First-principles data

OH-terminated α-cristobalite SiO2(101), 4.9 single SiOH/nm², reaction O-AlH2(NEtMe2)* + O3 → O-AlH(NEtMe2)(OOOH)* (oxidant's insertion; following O-H* + AlH3(NEtMe2) → O-AlH2(NEtMe2)* + H2; the grafted Al is bonded to one O of the surface), 1.63 nm² cell by r2SCAN+rVV10 (remark: not checked against measurements; no saddle was found; one determinant describes ozone poorly; the barrier from the intact adsorbed state is unknown) → activation barrier relative to the start of the reaction pathway 0.00 eV
bare amorphous Al2O3, etch step (*Br)(*O)(*OH)2AlBr2 → the surface without it + AlBr3(g) (AlBr3 leaving; once the site has reacted with 3 HBr), at the Al that starts bonded to O at 1.86, O at 1.92, O at 1.96, Br at 2.42, Br at 2.60 and Br at 2.65 Å, whose 1.92 Å bond breaks, whose 1.86 Å bond breaks, whose 1.96 Å bond breaks, 1.11 nm² cell by RPBE//r2SCAN+rVV10 (remark: not checked against measurements; one patch of a glass that a learned potential made; the products lie above the transition state; the saddle covers only part of the step; the saddle may be that of another motion) → ΔE‡ 0.40 eV, overall energy barrier (largest increase from any state to a subsequent one, including desorption) 0.94 eV
Si(100)-2×1 with the dangling bond of every dimer atom saturated by one F, etch step (*Si)2(*SiF)Si• + SF4(g) → (*Si)2(*SiF)SiF + SF3(g) (the dangling bond taking F from SF4), 1.18 nm² cell by HSE06-D3(BJ)//r2SCAN+rVV10 with a CCSD(T) cluster correction (remark: this method missed its lab check on barriers; semilocal DFT tends to lower or remove radicals' barriers) → forward barrier from the adsorbed state 0.28 eV, transition-state energy relative to the separated reactants 0.23 eV, back-reaction barrier from an intermediate 2.18 eV
Ge(100)-2×1 with the dangling bond of every dimer atom saturated by one H, etch step (*Ge)2(*GeH)GeBr + HCl(g) → (*Ge)2GeBrCl + *GeH2 (HCl breaking the Ge-Ge dimer bond), 1.28 nm² cell by rev-vdW-DF2//r2SCAN+rVV10 (remark: r2SCAN+rVV10 missed its lab check on barriers; a lower path may exist) → forward barrier from the adsorbed state 1.37 eV, transition-state energy relative to the separated reactants 1.09 eV, reverse activation energy 1.01 eV
beta-ZrF4 (100), ligand transfer F* + SiHCl(CH3)2 → H* + SiFCl(CH3)2, which hands H to a top Zr atom (originally bonded to 6 F), 1.54 nm² cell by RPBE//r2SCAN+rVV10 (remark: r2SCAN+rVV10 missed its lab check on barriers; a lower path may exist) → activation energy Ea, referenced to the adsorbed state 0.80 eV, transition-state energy relative to the separated reactants 1.20 eV, reverse activation energy from the adsorbed products 0.12 eV, overall barrier including desorption (largest rise from any state to a later one) 1.20 eV
single-layer MoS2 with 1 of every 16 top-layer S atoms removed, etch step PF3(g) → F (on 2 Mo) + PF2 (near the surface, with no covalent bond to it) (PF3 breaking its P-F bond), 1.40 nm² cell by RPBE//r2SCAN+rVV10 (remark: not checked against measurements; its electronic state is in doubt) → forward barrier from the adsorbed state 1.97 eV, transition-state energy relative to the separated reactants 2.09 eV, reverse activation energy 0.26 eV, overall activation energy (maximum energy increase from any state to any subsequent state) 2.09 eV
amorphous Si3N4 with 4.3 NH2 and 4.3 NH per nm², etch step (*N)2(*NH)Si(NH2) + HF(g) + NH3(g) → (*N)(*NH)SiF(NH2) + *NH + NH3(g) (HF breaking the Si-N back bond (to *N), with NH3 as the proton's relay), at the Si that starts bonded to N at 1.71, N at 1.71, N at 1.81 and N at 1.85 Å, whose 1.81 Å bond breaks, 1.16 nm² cell by RPBE//r2SCAN+rVV10 (remark: r2SCAN+rVV10 missed its lab check on barriers; a lower path may exist; a proton is already shared or passed in the adsorbed state; its edge-sharing tetrahedra may be unusually reactive; one patch of a glass that a learned potential made; one site of one small amorphous model; the surface is metastable, as it has a lower form) → forward barrier from the adsorbed state 2.22 eV
non-crystalline ZnSnO3, reaction Zn-O + H2O → Zn-OH + H-O of one molecule with one Zn-O bond, at one 1.98 Å bond picked for a low product, with the attacked Zn bonded to 5 O, and the leaving O to 2 Zn and 2 Sn at angles of 94°, 102° and 108° to the bond by rev-vdW-DF2 on r2SCAN+rVV10 geometries (remark: barely checked against measurements; a learned potential made the glass; other bonds change too; probably about 0.2 eV too low, to judge by coupled cluster on molecules; the search is unsure in glasses with a metal; includes the molecule's move from another atom, where it may react more easily; the attacked bond doesn't fully break) → energy barrier relative to the most stable pre-reaction complex at the bond 1.49 eV